formula	symmetry	system	theory	remark	result
CaPdGa2Ge	I4mm, No. 107	(100) surface, film thickness 6.2 Å	vdW-DF3-opt1	-	mean density of states in a window of roughly ±0.2 eV centred on E_F 0.492 states/eV per atom
TiCrIrZn	F-43m	(110) surface, 10.7 Å film	r²SCAN	doubtful	mean density of states in a window of roughly ±0.2 eV centred on E_F 0.515 states/eV per atom; spin polarization near the Fermi level 11.91 %; largest on-site spin moment 3.625 μB
Hf3ZrTiN5	R3m	As substituting for N (site 2 of 5), 1 in 20	vdW-DF3-opt2	doubtful: it includes the strain energy of another functional's geometry	energy of substitution 5.68 eV
Co4Pd	R-3m, No. 166	(10-11) surface, film thickness 4.4 Å	optB88-vdW	doubtful: it includes the strain energy of another functional's geometry	E_surf 2.54 J m⁻²
TaNb2MoC2	P3m1, No. 156	B incorporated on the C sublattice (B_{C}) (next to 6 Nb), 1/8 substitution	r²SCAN	-	energy of substitution 0.61 eV
MgCu2P2O8	P1, No. 1	neutral P antisite on the Cu site (P_{Cu}) (site 2 of 2), 26-atom host supercell	r2SCAN+D4	-	net spin magnetization integrated over the cell 0.000 μB; largest on-site spin moment 0.703 μB
3R-CuInO2	-	Ir incorporated on the Cu sublattice (Ir_{Cu}), 1/13 substitution	r²SCAN	doubtful	largest on-site spin moment 1.165 μB
RhZn2Al6	P-62m, No. 189	(10-10) surface, film thickness 6.1 Å	HSE06	doubtful: it includes the strain energy of another functional's geometry	E_surf 0.90 J m⁻²
LaCu2GeSi	I4mm, No. 107	As incorporated on the Si sublattice (As_{Si}), 1/5 substitution	r2SCAN+SOC	-	mean density of states in a window of roughly ±0.4 eV centred on E_F 0.237 states/eV per atom
CsAlTe2	C2/c	-	r²SCAN	-	m_h* (harmonic average over directions) 0.977 m0; G_Hill 5.79 GPa; Young's modulus E in the Hill approximation 14.86 GPa; isotropic Poisson ratio (VRH) 0.284; longitudinal sound velocity v_l (polycrystalline) 2.167 km/s; shear sound speed (polycrystalline) 1.190 km/s
UBiTe	P4/nmm, No. 129	(100) surface, film thickness 4.3 Å	vdW-DF2	-	mean density of states in a window of roughly ±0.2 eV centred on E_F 0.888 states/eV per atom; spin polarization near the Fermi level 70.44 %; largest on-site spin moment 2.697 μB
Ti3Mo13	Amm2, No. 38	Nb incorporated on the Mo sublattice (Nb_{Mo}) (site 6 of 7), 1/26 substitution	r²SCAN	-	lattice parameter a 6.305 angstrom; lattice constant b 8.911 angstrom; cell parameter along the c axis 8.928 angstrom; average distance from the impurity site to the 8 nearest atoms 2.749 angstrom; relative change in volume per atom 0.450 %